First-principles data

At the PW6B95-D3(BJ)//ωB97X-D3(BJ) level, the reactant complex of the gas-phase oxidative addition Cu(hfac) + HCl → CuH(hfac)Cl (singlet; hfac: hexafluoroacetylacetonate) (remark: not checked against measurements) shows an enthalpy relative to the separated reactants at 298 K of -58.9 kJ/mol. According to RPBE//r2SCAN+rVV10, the etch step (*C)2Si(OH)2 + H2O(g) + H2O(g) → (*C)Si(OH)3 + *CH + H2O(g) (H2O breaking the Si-C back bond, with a second H2O as the proton's relay; once the site has reacted with 1 H2O) on SiC (4H polytype, (0001) surface, each top Si singly H-terminated) (0.98 nm² surface cell) (remark: not checked against measurements; on the hexagonally stacked one of this polytype's two terraces) has a total binding energy of the two coadsorbed reactants relative to the free molecules and surface (negative if bound) of -0.43 eV, a reaction energy from separated reactants to separated products of -0.04 eV, an E(adsorbed products) − E(separated reactants) of -0.22 eV and a desorption energy E_des of the volatile product of 0.17 eV.